Computed values

binary-encounter-Bethe (BEB) theory on G0W0 levels//ωB97X-D3(BJ) gives gaseous Co(CO)2(NO)(SMe2) (name: dicarbonyl(dimethyl sulfide)(nitrosyl)cobalt) (remark: not checked against measurements; spin-contaminated) an electron-impact ionization rate coefficient (Maxwellian electrons, kT = 2 eV) of 8.2e-16 m³/s, an electron-impact ionization rate coefficient (Maxwellian electrons, kT = 3 eV) of 5.1e-15 m³/s, an electron-impact ionization rate coefficient (Maxwellian electrons, kT = 5 eV) of 2.9e-14 m³/s and an electron-impact ionization rate coefficient (Maxwellian electrons, kT = 10 eV) of 1.5e-13 m³/s.
rev-vdW-DF2 predicts that the band of the Si-H stretch of SiH3 bonded to O (the 2nd highest in wavenumber of 3 such; one mode per cell) at the reacting site before the step O-H* + O-SiH3* → (O)2SiH2* + H2 (earlier: SiH3(NiPr2) binds at O-H and loses NiPr2 as HNiPr2) on amorphous InGaZnO₄ with a surface OH density of 6.9 nm⁻² (1.2 nm² cell) (remark: not checked against measurements; one small patch, and a learned potential made the glass) has an infrared intensity (per cell, field normal to the surface) of 27 km/mol.
r2SCAN ΔSCF on r2SCAN+rVV10 geometries gives a surface O atom (bonded to 2 Ti, and to Ti of the adsorbate; 0.1 Å above the adsorbate-free surface's top heavy atom) beside the adsorbed product of the step Ti(OiPr)4 → Ti(OiPr)3* + OiPr* on clean (101) face of TiO₂ in the anatase structure (coverage 0.86 per nm²) (remark: its lab check passed, but had no case like this; the product may have lower forms) a core-level O 1s binding energy (from the vacuum level of the adsorbate-free surface, calibrated to one measured line) of 535.95 eV, a core-level O 1s binding-energy shift (relative to the substrate's own line) of 0.37 eV, an initial-state part of the O 1s shift (relative to the substrate's own line) of 0.22 eV and a final-state (screening) part of the O 1s shift (relative to the substrate's own line) of 0.15 eV.
HSE06-D3(BJ)//r2SCAN+rVV10 gives the etch step (*Si)2SiI2 + I(g) → (*Si)SiI3 + *Si• (I• breaking the Si-Si back bond; once the site has reacted with 1 HI) on mono-H-terminated Si(111), one H per top-layer Si (1.15 nm² cell) (remark: this method missed its lab check on barriers; a barrierless path may exist; a lower path may exist; its electronic state is in doubt; semilocal DFT tends to lower or remove radicals' barriers; the path was followed in a higher electronic state; without the halogen atom's spin-orbit coupling) a transition-state energy (relative to the separated reactants) of 0.22 eV.
LC-ωPBE-D3(BJ)/SMD//B3LYP-D4 with no outer waters predicts that the aqueous equilibrium [Cu(NO3)2(H2O)2]⁻ + NO3⁻ ⇌ [Cu(NO3)3]²⁻ + 2 H2O (ligand, in any protonation state: nitrate) (remark: the same calculation in ωB97M-V/SMD missed its lab check; the method's mean absolute error on like measurements is 10.4 log units) has a log10 of the binding constant at 25 °C of 0.9.
r2SCAN meta-GGA gives the H–Si complex (Hᵢ–Si_Ge) in alpha-Ge (in its lowest form at each charge) a lowest principal value of the elastic dipole (positive if it expands the crystal) (charge -1, Fermi level at the valence band top) of -1.0 eV, a middle principal value of the elastic dipole (positive if it expands the crystal) (charge -1, Fermi level at the valence band top) of 0.8 eV and a highest principal value of the elastic dipole (positive if it expands the crystal) (charge -1, Fermi level at the valence band top) of 0.8 eV.
r2SCAN meta-GGA predicts that a Zn atom (bonded to 4 O; 3.13 Å from the defect) at an O vacancy holding one H (charge -1; as H on metal; the missing O was bonded to 1 Ga and 3 Zn; nearest metals Ga at 1.8 Å, Zn at 2.1 Å, Zn at 2.2 Å, Zn at 2.8 Å and Zn at 3.2 Å) in amorphous ternary oxide containing gallium and zinc in a mole ratio of 1 to 2 (remark: not checked against measurements; a learned potential made the glass; metals trap two of the electrons, and in HSE06 such forms are almost never as stable as charge +1; without the cell's charged background, about 0.2 eV higher per unit of positive charge; with the core hole its sign may differ) has an initial-state Zn 1s binding-energy shift (relative to its element's mean in the defect-free film) of 0.41 eV and an initial-state Zn 1s binding-energy shift (relative to the same atom without the defect) of 0.32 eV.
RPBE//rev-vdW-DF2 predicts that MoF₅ on the (110) surface of molybdenum precovered with 14.3 zinc atoms per nm² (1.12 nm² cell) (remark: the same calculation in rev-vdW-DF2 missed its lab check on clean surfaces) has an adsorption energy (negative if bound) of 0.02 eV.
harmonic transition-state theory on RPBE//rev-vdW-DF2 predicts that CH₃CH(CH₃)OH* dissociation to CH₃CH(CH₃)O* + H* on PF₃/Rh(111) with 3.0 PF₃ species/nm² (1.01 nm² cell) (remark: any barrier to entering the layer is left out; may be too fast, as any rise to the separated fragments isn't counted) has a log10 of the reaction probability per collision from the gas (300 °C, if the layer doesn't block it) of -12.5.
RPBE gives diffusion of the interstitial B in bulk θ-CuAl2 (remark: the same calculation in r2SCAN missed its lab check) a migration barrier of 0.25 eV.
r2SCAN with HSE06 band edges gives interstitial Mg in rhombohedral BaTiO3 (R3m) (with the pure elements as reservoirs) (remark: a lower state may be missing; not checked against measurements) a formation energy with Fermi level in mid gap of -0.01 eV and a most stable charge with Fermi level in mid gap of 2 e.
r2SCAN+rVV10 on r2SCAN geometries gives cleavage on the (100) plane of N2 O1 Si2 (Cmc2₁, no. 36) (sinoite structure, axes c < b < a, a cut that shares one atomic plane's atoms between the two sides, with O outermost on both sides) (remark: not checked against measurements; this cut was chosen for its relaxed work, and a flat one may break fewer bonds) a rigid work of separation (both faces together, unrelaxed) of 7.08 J/m² and a peak traction (in rigid separation, estimated at r2SCAN's peak opening) of 55.5 GPa.
TASK on r2SCAN geometries predicts that bulk InSb (F-43m) in which 6.25% of the indium sites are occupied by tin (impurity density 9.0×10²⁰ cm⁻³) (periodic array of neutral dopants, at the undoped r2SCAN+rVV10 lattice, no spin-orbit coupling) (remark: the same calculation in HSE06 missed its lab check) has a computed change in the band gap on doping (between the host-like band edges) of -0.142 eV.
r2SCAN+rVV10 gives Ti/1H-MoTe₂ monolayer with one upper-face Te monovacancy (one Ti atom, no substrate) (at the transition state for passing through) a deformation energy of the sheet of 1.02 eV.
LAK on r2SCAN geometries predicts that an O atom (bonded to 2 In and 3 Zn; to 2 In and 2 Zn without the defect; 3.20 Å from the defect) at an O vacancy (charge +2; the missing O was bonded to 2 In and 2 Zn; nearest metals Zn at 2.3 Å, Zn at 2.4 Å, In at 2.4 Å, In at 2.7 Å and Zn at 2.9 Å) in amorphous In-Zn oxide (In:Zn = 1:5) (remark: such values missed their lab check; a learned potential made the glass) has a quadrupole coupling C_Q of ¹⁷O of -2.22 MHz.
ωB97M-V/SMD//B3LYP-D4 predicts that the first transition state in the aqueous cleavage of the Si-N bond of Si(NH2)3-NH2 (a cluster model of silicon nitride) by OH⁻ (6 further explicit waters, etchant at 1 mol/L, associative path; at this point: Si-O forms) has a Si-N Wiberg bond order (bond to the leaving group) of 0.72, an intrinsic atomic orbital charge on the central Si of 1.72 e, an intrinsic atomic orbital charge on the leaving N of -1.01 e and a Si-O Wiberg bond order (forming bond) of 0.15.
r2SCAN+rVV10 gives an unsupported 6-cation-layer (001) slab cleaved from ferroelectric o-HfO₂ (Pca21) (polar axis c, 1×2 cell, with 2 × (OH⁻ added on the positive face and H⁺ added on the negative face), doped with 1 Nb for Hf and 1 N for O per 52 Å² cell, dopants in the outermost cation layer at the polarization's negative face) (remark: this method missed its lab check) a segregation energy from the film's middle (negative if favorable) of -1.368 eV per Nb.
RPBE gives Ru at the coherent interface of Rh(111) with Ru(0001) (one solute atom per 0.75 nm², matched at 1:1 surface cells, rotated by 0°, Ru strained by -0.6% and -0.6%) (remark: not checked against measurements; an idealized interface, with no sites tried inside the Ru) a segregation energy from a substitutional site in bulk Rh (negative if bound) (most stable site) of 0.01 eV.
r2SCAN meta-GGA gives an O atom (bonded to 1 In and 2 Ga; 3.91 Å from the defect) at interstitial H (charge -1; as a hydroxyl; nearest metals Zn at 2.4 Å, Zn at 2.5 Å, In at 2.6 Å, Ga at 2.9 Å and Ga at 3.3 Å) in amorphous In-Ga-Zn-O (In:Ga:Zn = 2:3:1) (remark: such values missed their lab check; a learned potential made the glass; metals trap two of the electrons, and in HSE06 such forms are almost never as stable as charge +1; includes a lasting rearrangement of the glass) a quadrupole coupling C_Q of ¹⁷O of 5.97 MHz and a field-gradient asymmetry η of 0.24.
r2SCAN+rVV10 gives a single Mn adatom on Au(111) under 3% of biaxial tension an energy change on exchange with a surface atom of -0.547 eV.
HISS predicts that substitutional Mg on the Hf site (MgHf) in o-HfO₂ (Pca2₁, no. 29) (net spin 1 μB at charge -1 and 0 μB at charge -2) (remark: one charge is never the lowest (negative U); this method missed its lab check) has a transition level above valence band (-1/-2) of 1.71 eV and a transition level below conduction band (-1/-2) of 5.26 eV.
LC-ωPBE-D3(BJ)/SMD//B3LYP-D4 with no outer waters gives the aqueous conversion of [Cu(C5H10NO2S)(H2O)3]⁺ (octahedral, doublet, ligand bound by 1 amine N, 1 carboxyl O and 1 thioether S) to [Cu(C5H10NO2S)(H2O)2]⁺ (square pyramidal, doublet, ligand bound by 1 amine N, 1 carboxyl O and 1 thioether S) (balanced by liquid water; ligand, in any protonation state: L-methioninate) (remark: not checked against measurements) a standard Gibbs energy change at 25 °C of -6.5 kJ/mol.
HSE06 on r2SCAN geometries predicts that bulk GaP (F-43m) in which 3.12% of the gallium sites are occupied by scandium (impurity density 7.7×10²⁰ cm⁻³) (periodic array of neutral dopants, at the undoped r2SCAN lattice, no spin-orbit coupling) (remark: this method missed its lab check) has a computed change in the band gap on doping (between the host-like band edges) of -0.027 eV.
HSE06 hybrid DFT gives the Y–F complex (YZr–FO) in O4 Si1 Zr1 (I4₁/amd, no. 141) (charge +1, spin 1/2, about C1 symmetry, nucleus: O with 1 Si at 1.66 Å and 2 Zr at 2.23 to 2.28 Å, 2.44 Å from the atom with the most spin) a principal ¹⁷O hyperfine value (smallest in size) of 8.95 MHz, a principal ¹⁷O hyperfine value (middle in size) of 10.2 MHz, a principal ¹⁷O hyperfine value (largest in size) of -143 MHz and a core-polarization part of the isotropic ¹⁷O hyperfine coupling of 43.1 MHz.